Within RPBE at r2SCAN's lattice, the Nb-Si pair (Nb_Zr–Si_Zr) in monoclinic ZrO₂ (P2₁/c) (C1-symmetric defect with net charge +1) is found to have an average Si–O bond length over 3 bonds to the defect Si of 1.672 Å.